{"formula": "magnesium zirconium trioxide", "sg": "R3c, No. 161", "case": "fluorine interstitial (F_i)", "xc": "the study of a defect (r2SCAN, against HSE06's band edges)", "defect formation energy at mid-gap under the most favorable growth conditions [eV]": 1.83, "formation energy of the interstitial with the Fermi level at midgap, referenced to the pure element [eV]": -1.50}
{"formula": "sulfuryl azide fluoride", "sg": "Cc, No. 9", "case": "substitutional phosphorus impurity at the sulfur site (P_S)", "xc": "the study of a defect (r2SCAN+rVV10, against HSE06's band edges)", "defect formation energy at mid-gap under the most favorable growth conditions [eV]": 1.80}
{"formula": "alacranite (As8S9)", "sg": "P2/c, No. 13", "case": "lithium interstitial (Li_i)", "xc": "the study of a defect (r2SCAN+rVV10, against HSE06's band edges)", "defect formation energy at mid-gap under the most favorable growth conditions [eV]": 0.72, "formation energy of the interstitial with the Fermi level at midgap, referenced to the pure element [eV]": -1.61}
{"formula": "forsterite (Mg2SiO4)", "sg": "Pnma", "case": "interstitial Mg", "xc": "the study of a defect (r2SCAN, against HSE06's band edges)", "defect formation energy at mid-gap under the most favorable growth conditions [eV]": 1.25, "formation energy of the interstitial with the Fermi level at midgap, referenced to the pure element [eV]": 0.13}
{"formula": "PbS2", "sg": "I4/mcm", "case": "interstitial Li", "xc": "the study of a defect (r2SCAN, against HSE06's band edges)", "defect formation energy at mid-gap under the most favorable growth conditions [eV]": 1.31, "formation energy of the interstitial with the Fermi level at midgap, referenced to the pure element [eV]": -0.96}
{"formula": "chalcopyrite magnesium silicon arsenide", "case": "substitutional lithium impurity at the magnesium site (Li_Mg)", "xc": "the study of a defect (r2SCAN, against HSE06's band edges, with one trapped carrier's self-interaction removed)", "defect formation energy at mid-gap under the most favorable growth conditions [eV]": 0.34}
{"formula": "MgBeSn2As4", "sg": "I-4, No. 82", "case": "chlorine interstitial (Cl_i)", "xc": "the study of a defect (r2SCAN+rVV10, against HSE06's band edges)", "defect formation energy at mid-gap under the most favorable growth conditions [eV]": 3.28, "formation energy of the interstitial with the Fermi level at midgap, referenced to the pure element [eV]": 0.63}
{"formula": "In4Sn3O12", "sg": "P-1, No. 2", "case": "substitutional sodium impurity at the indium site (Na_In)", "xc": "the study of a defect (r2SCAN, against HSE06's band edges)", "defect formation energy at mid-gap under the most favorable growth conditions [eV]": 3.21}